Computed values

When a 6-atom cobalt cluster on the α-cristobalite SiO2(101) surface functionalized with 4.9 NH2 groups per nm² (most stable isomer not lying flat on the surface) is calculated with r2SCAN+rVV10 (remark: may include a change of the surface itself; the surface is metastable, as it has a lower form), the shortest Co-Co distance in the cluster is 2.25 Å, the shortest distance to a surface N atom is 2.10 Å, the net Bader charge of the cluster is -0.06 e, the cluster-projected net spin moment, Hirshfeld scheme is 13.7 Bohr magnetons and the adhesion energy from a single-point free-cluster reference at the supported geometry (positive if bound) is 2.14 eV.